Simulation summary

We ran HSE06 hybrid DFT on a substitutional Sb impurity at the S site in cubic cadmium(II) sulfide (F-43m) (remark: a further charge may be stable; not checked against measurements) and found that its lowest stable charge state is -1 e.
We ran r²SCAN+rVV10 with HSE06 band edges on interstitial B in rhombohedral Sb2Te3 (R-3m) (remark: a lower state may be missing; a charge may not be stable; a further charge may be stable; this method missed its lab check) and found that its lowest stable charge state is -1 e.
We ran r²SCAN+rVV10 with HSE06 band edges on a substitutional B impurity at the Se site in orthorhombic GeAsSe (Pnna) (remark: a charge may not be stable) and found that its lowest stable charge state is -3 e.
We ran DD-RSH-CAM on a Ni interstitial defect in sinoite (disilicon dinitride oxide) (remark: a lower state may be missing; a charge may not be stable; the carriers may be the host's own; this method missed its lab check) and found that its lowest stable charge state is -3 e.